Simulation summary

An O atom (in C2H6AlO3; bonded to H, O and Al; donating an H bond to O) of the adsorbed product of the step O-AlMe2* + O3 → O-AlMe(CH2-OOOH)* (earlier: AlMe3 monomer binds at O-H and loses Me as CH4) on hydroxyl-terminated α-Al₂O₃(0001) at a bridging OH coverage of 15.3 nm⁻² (adsorbed at an areal density of 0.73/nm²) was studied in HSE06 ΔSCF on r²SCAN+rVV10 geometries (remark: its lab check passed, but had no case like this; the product may have lower forms), where its O 1s core-electron binding energy (CEBE) from the adsorbate-free substrate's vacuum level on a scale anchored to one measured line equals 537.79 eV and its ΔBE(O 1s) vs. the substrate peak equals 3.63 eV.
Within PBE0-D3(BJ)//ωB97X-D3(BJ), the gas-phase dissociative electron attachment e⁻ + SiF2(NEt2) → SiF2 + NEt2⁻ (remark: not checked against measurements) is found to have a thermochemical onset at 0 K of 1.50 eV.
dissociation of adsorbed BH₂OC(CH₃)(CHC(CH₃)(O)) into adsorbed BHOC(CH₃)(CHC(CH₃)(O)) and an adsorbed H atom on the (321) surface of Mo was studied in r²SCAN+rVV10//rev-vdW-DF2 (remark: not checked against measurements), where its surface reaction energy ΔE, each adsorbate in its own cell equals -0.67 eV.
Within r2SCAN, an In atom (bonded to 5 O; to 6 O without the defect; 2.52 Å from the defect) at an O vacancy (charge 0; the missing O was bonded to 1 In, 1 Ga and 2 Zn; nearest metals Ga at 1.8 Å, Zn at 1.9 Å, Zn at 2.4 Å, In at 2.5 Å and In at 3.4 Å) in In-Ga-Zn oxide (amorphous, 3:1:2 metal atomic ratio) (remark: such values missed their lab check, which had only other elements; a learned potential made the glass) is found to have a C_Q(¹¹⁵In) of 333 MHz and an asymmetry parameter η of the electric field gradient tensor of 0.83.
Within HSE06, B on Al's site in wurtzite AlN (P63mc) (in its lowest form at each charge) (remark: not checked against measurements) is found to have a lowest eigenvalue of the elastic dipole tensor in charge state +1, with the Fermi level at the VBM (positive for lattice expansion) of -12.8 eV, an elastic dipole tensor, middle principal component, q = +1, E_F at VBM, positive if the defect expands the lattice of -7.9 eV and a highest elastic dipole principal value for the defect with charge +1, Fermi level at the top of the valence band (expansion positive) of 1.1 eV.
The reaction HfCp(NMe2)3 → C11H22HfN3* + H* (by C-H scission; HfCp(NMe2)3 = (cyclopentadienyl)tris(dimethylamido)hafnium) at a full inhibitor layer of iodoethane (bound by EtI → C2H4* + I* + ½ H2; 2.7 per nm²), less one molecule per cell, on bare W(110) surface (supercell area 1.48 nm², p_gas = 10 Pa) was studied in transition-state theory on r²SCAN+rVV10 (remark: not checked against measurements; an unconfirmed saddle; assumes that the H is carried off; the inhibitors move aside, over an unknown barrier; the reference layer relaxed to a lower form; with estimated vibrations), where its log10(net TOF / s⁻¹) at 150 °C, without competing reactions equals 2.5, its log10(net TOF / s⁻¹) at 250 °C, without competing reactions equals 0.7 and its log10(net TOF / s⁻¹) at 350 °C, without competing reactions equals -0.6.
Within scalar-relativistic r²SCAN, a neutral P atom interacting with a neutral Zr atom in vacuum (lowest of the calculated electronic states) is found to have an energy spacing of the two most stable electronic configurations identified at an interatomic distance of 1.8 Å of 0.59 eV and an energy spacing of the two most stable electronic configurations identified at an interatomic distance of 2 Å of 0.51 eV.
the B-O bond-breaking step in the acid hydrolysis of borosilicate glass by aqueous H₃O⁺ (cluster model BF₂-OSi(OH)₃) (3 extra explicit H2O, [etchant] = 1 M, associative pathway) was studied in ωB97M-V/SMD//B3LYP-D4 (remark: this method missed its lab check; probably too high, as the hydronium must stay beside the bond), where its E_el(reactant complex) − E_el(separated reactants) equals -37.9 kJ/mol, its E_elec rel. to isolated reactants (TS1, B-O formation/H transfer) equals -30.6 kJ/mol, its electronic energy of the first intermediate (adduct) relative to the separated reactants equals -83.9 kJ/mol, its electronic energy of TS2 (H transfer) relative to the separated reactants equals -57.7 kJ/mol, its ΔE_elec of INT2 (adduct) vs. separated reactants equals -60.1 kJ/mol and its E_el(product complex) − E_el(separated reactants) equals -74.3 kJ/mol.
surface decomposition of MoF₅* to MoF₄* + F* on the Si termination of Mo₅Si₃(110) was studied in harmonic transition-state theory on RPBE//rev-vdW-DF2 (remark: it probably has a faster way to split), where its log10 k_fwd (s⁻¹) at 200 °C equals 12.8, its log10 k_fwd (s⁻¹) at 300 °C equals 12.8, its log10 k_fwd (s⁻¹) at 400 °C equals 12.8, its log10 k_b (s⁻¹ per site, unit coverages) at 300 °C equals 8.9 and its log10 of the reactive sticking coefficient at 300 °C equals 0.0.
Within harmonic transition-state theory on RPBE//rev-vdW-DF2, the transfer of one oxygen atom from adsorbed MoO(NH)(OH)Cl₂ to the Mo/N-terminated β-Mo₂N(001) surface to leave adsorbed Mo(NH)(OH)Cl₂ is found to have a log10 k_fwd (s⁻¹) at 200 °C of -0.8, a log10 k_fwd (s⁻¹) at 300 °C of 1.7 and a log10 k_fwd (s⁻¹) at 400 °C of 3.4.
the Σ3 (77-5)/(-1 -1 11)[1-10] asymmetric tilt grain boundary in rock-salt MgO was studied in HSE06 (remark: not checked against measurements; a lower structure may exist), where its work of separation (W_sep) equals 1.62 J m-2.
gaseous C2F5I (name: pentafluoroiodoethane) was studied in CCSD(T)//ωB97X-D3(BJ) (remark: not checked against measurements; spin-contaminated), where its vertical photodetachment energy of the anion equals 2.73 eV.
Within r²SCAN+rVV10, monoclinic (P21/c) Hf0.5Zr0.5O2 with Ti on 12.5% of the cation sites (clamped to the polar phase's (111) plane at 0% biaxial strain, in its own lowest orientation, one quasi-random Hf14Zr14Ti4O64 cell) (remark: not checked against measurements; the monoclinic phase is strongly distorted) is found to have a mean static k value at fixed strain of 28.6, a static out-of-plane κ at fixed strain, long axis ≈55° and twofold axis ≈55° from the film normal, normal within its acute angle of 25.4, a mean optical dielectric constant of 4.91, a lowest principal static dielectric constant at constant strain of 17.6, a middle principal static relative permittivity at fixed strain of 28.9 and a largest principal low-frequency dielectric constant, clamped (fixed strain) of 39.5.
Within HSE06 (relaxed in HSE06), interstitial H in amorphous In-Ga-Zn oxide (In:Ga:Zn = 2:2:1) (remark: a learned potential made the glass; not checked against measurements; the RPA puts such levels lower in energy; some of its traps are shallow in r2SCAN, and may ionise in a larger cell) is found to have a standard deviation among sites of the thermodynamic charge transition level (+1/-1) of 0.25 eV and a standard deviation of the (+1/-1) charge transition level over sites, after any downhill hop in each charge state of 0.25 eV.
Be on In's site at the intrinsic stacking fault on (111) in InAs (F-43m) (charge -1, relative to its site in the bulk on the polar fault's lower-energy side) was studied in PBEsol on rescaled r²SCAN geometries (VASP) (remark: not checked against measurements; uncertain by about 0.005 eV from the potential step across the fault), where its site energy at 0.4 Å from the fault center toward the cation face (hexagonal stacking) equals 0.049 eV, its site energy at 3.1 Å from the fault center toward the anion face (hexagonal stacking) equals 0.038 eV and its site energy at 4.0 Å from the fault center toward the cation face (cubic stacking) equals 0.025 eV.
Within HSE06, wurtzite GaN alloyed with Li and Si at 12.5% and 25% of the cation sites, respectively (fully relaxed, single Ga₃₀Si₁₂Li₆N₄₈ SQS, single domain) (remark: not checked against measurements) is found to have a piezoelectric coefficient e33 of 0.75 C m⁻², a piezoelectric coefficient e31 of -0.36 C m⁻², a piezoelectric coefficient e15 of -0.24 C m⁻² and a piezoelectric stress constant e31,f of a clamped thin film of -0.54 C m⁻².
Within ωB97M-V/C-PCM//B3LYP-D4 with no outer waters and a literature proton hydration energy, the dissociation step [Au(H₂O)₂]⁺ = [Au(OH)(H₂O)] + H⁺ (aqueous) (remark: the same calculation in ωB97M-V/SMD missed its lab check) is found to have a −log K_a at 25 °C of -0.6.
the reaction Ru(C2H5)Cp(CO)2* + O* → Ru(C2H4)Cp(CO)2* + OH* on Ru(10-15) precovered with 5.9 O per nm² (surface cell area 1.69 nm²) was studied in rev-vdW-DF2 (remark: this method missed its lab check on clean surfaces' barriers; the layer rearranges into a higher form than its reference, and a lower one may exist; the search may have missed a lower arrangement of the layer), where its activation barrier with respect to the separately adsorbed reactants equals 1.96 eV.
Within r2SCAN, an Y_La center in hexagonal La₂O₃ (total spin moment of 0 μB in the 0 charge state and 1 μB in the -1 charge state) (remark: one charge would lose its carrier to a band) is found to have a configuration coordinate displacement ΔQ for the 0/-1 transition of 2.52 amu^½ Å and a maximum atomic displacement between charge states 0 and -1 of 0.12 angstrom.
one Mn atom on free-standing monolayer 1T-ZrS2 with one S vacancy in the upper face (where it lands from above, in a periodic sheet of 47 atoms) was studied in r²SCAN+rVV10 (remark: the spin state depends on the k-mesh), where its HOMO energy relative to the vacuum level on the atom's side equals -5.11 eV and its E_LUMO vs. vacuum level on the side with the atom equals -4.91 eV.
Within scalar-relativistic r²SCAN, a neutral Ga atom interacting with a neutral As atom in vacuum (lowest of the calculated electronic states) is found to have an energy spacing of the two most stable electronic configurations identified at an interatomic distance of 0.45 Å of 0.38 eV, an energy spacing of the two most stable electronic configurations identified at an interatomic distance of 0.5 Å of 0.26 eV, an energy spacing of the two most stable electronic configurations identified at an interatomic distance of 0.6 Å of 0.80 eV, an energy spacing of the two most stable electronic configurations identified at an interatomic distance of 1.8 Å of 0.23 eV, an energy spacing of the two most stable electronic configurations identified at an interatomic distance of 2 Å of 0.44 eV and an energy spacing of the two most stable electronic configurations identified at an interatomic distance of 2.2 Å of 0.44 eV.
gaseous Cr(acac) (name: (acetylacetonato)chromium) was studied in ωB97M-V without VV10//ωB97X-D3(BJ), where its total dipole moment equals 0.34 D.
one O2 molecule on free-standing monolayer 1H-MoS2 with one S vacancy in the upper face (dissociated and chemisorbed) was studied in r²SCAN+rVV10 (remark: bonds of the sheet break open; one such state, which may not be the lowest), where its Bader charge of the molecule's atoms together equals -2.21 e, its nearest O–S distance (O in the molecule, S in the sheet) equals 1.56 angstrom, its nearest O–Mo distance (O in the molecule, Mo in the sheet) equals 2.06 angstrom, its maximal single-atom displacement in the host sheet equals 0.63 angstrom and its total spin magnetic moment equals 0.00 μ_B.
Within HSE06, an adatom of F on free-standing monolayer InSe (remark: the same atoms are lower as another defect; such values missed their lab check) is found to have a trap level E_t − E_v (0/+1) of 1.31 eV, a trap depth E_c − E_t (0/+1) of 0.96 eV, an ε(+1/0) − E_vac of -5.12 eV, a trap level E_t − E_v (-1/0) of 1.42 eV, a trap depth E_c − E_t (-1/0) of 0.85 eV and an ε(0/-1) − E_vac of -5.02 eV.